DFT-HSE06 predicts that B5N2P2Sb in R3m (remark: doubtful) has an electronic density of states near the Fermi level (within about 0.2 eV) of 0.117 states/eV per atom.